Calculated properties

Ga2GeSe (001) (I-42d, #122), half a plane of Ga termination above GeSe, from the bulk band edges; HSE06 hybrid DFT; CBM depth below vacuum: 3.81 eV
BiTa7O19 (0001) (P-6c2, #188), half a plane of O termination above O, from the bulk band edges; r2SCAN meta-GGA; CBM depth below vacuum: 5.94 eV
AuV2S4 (031) (Imm2, #44), V termination above S and Au, from the bulk band edges; r2SCAN meta-GGA; CBM depth below vacuum: 5.06 eV
4H-SiC (11-20), SiC termination above SiC, from the bulk band edges; HSE06 hybrid DFT; CBM depth below vacuum: 3.29 eV [experimental value: SiC (4H, P63mc): electron affinity = 3.2 eV]
Sr2Bi2O5 (100) (P2_1/m, #11), O termination above Bi, from the bulk band edges; HSE06 hybrid DFT; CBM depth below vacuum: 2.37 eV
Ga3AlP4 (110) (I-42m, #121), GaAlP2 termination above Ga2P2, from the bulk band edges; r2SCAN meta-GGA; CBM depth below vacuum: 3.71 eV
CaFe2(P2O7)2 (01-1) (P-1, #2), O termination above O and O, from the bulk band edges; HSE06 hybrid DFT; CBM depth below vacuum: 4.84 eV
Ca4PtO6 (01-12) (R-3c, #167), half a plane of Ca termination above O, O, Ca and PtO, from the bulk band edges; r2SCAN meta-GGA; CBM depth below vacuum: -0.47 eV
Sc2S3 (R-3), (10-11) surface, ending in half a plane of Sc over S and S, from the bulk band edges; HSE06 hybrid DFT; CBM depth below vacuum: 3.73 eV
Ba3Lu4O9 (01-12) (R32, #155), O termination above Ba, from the bulk band edges; r2SCAN meta-GGA; CBM depth below vacuum: 0.50 eV
Fe3Al2Si3 (P-1), (001) surface, ending in Si over Fe, from the bulk band edges; r2SCAN meta-GGA; CBM depth below vacuum: 4.07 eV
Sr2Ca(BO3)2 (001) (C2/m, #12), Sr termination above 2 O, from the bulk band edges; r2SCAN meta-GGA; CBM depth below vacuum: 0.19 eV
delta′-SrSiO3 (100) (P2_1/c, #14), O termination above O and Si, from the bulk band edges; HSE06 hybrid DFT; CBM depth below vacuum: 1.56 eV
magnetoplumbite-type SrAl12O19 (10-13), half a plane of O termination above SrAl, O, Al, 2 O, 2 Al (out of 3 Al) and Al2O2, from the bulk band edges; HSE06 hybrid DFT; CBM depth below vacuum: 0.20 eV
CdZnS2 (001) (P-4m2, #115), half a plane of Zn termination above S, from the bulk band edges; r2SCAN meta-GGA; CBM depth below vacuum: 4.02 eV
BaSr2GaO4F (I4/mcm), (112) surface, ending in half a plane of Ba2Sr2O2 over 2 O, from the bulk band edges; r2SCAN meta-GGA; CBM depth below vacuum: -1.53 eV
Cu2O (Pn-3m), (110) surface, ending in half a plane of Cu over CuO, from the bulk band edges; HSE06 hybrid DFT; CBM depth below vacuum: 3.10 eV [experimental value: Cu2O (cuprite, Pn-3m): electron affinity = 3.3 eV (approximate)]
Ba3Ga2N4 (001) (Pnna, #52), 3 Ba termination above 2 N, from the bulk band edges; r2SCAN meta-GGA; CBM depth below vacuum: 0.03 eV
BaSeF (110) (C2/m, #12), Ba termination above F, from the bulk band edges; HSE06 hybrid DFT; CBM depth below vacuum: 1.44 eV
Zn2MnTe3 (Cc), (010) surface, ending in ZnMnTe2 over Zn2Te2, from the bulk band edges; r2SCAN+rVV10; CBM depth below vacuum: 3.58 eV
MnSnGeO6 (101) (P4_2nm, #102), O termination above MnO, from the bulk band edges; HSE06 hybrid DFT; CBM depth below vacuum: 6.23 eV
C14H16CdN2O6S (001) (C2/c, #15), H termination above 2 O, from the bulk band edges; r2SCAN+rVV10; CBM depth below vacuum: 3.28 eV
InAl4Sb5 (010) (Imm2, #44), InSb termination above AlSb, from the bulk band edges; HSE06 hybrid DFT; CBM depth below vacuum: 3.34 eV
LiSr3IrO6 (110) (C2/c, #15), O termination above LiSr, from the bulk band edges; HSE06 hybrid DFT; CBM depth below vacuum: 3.34 eV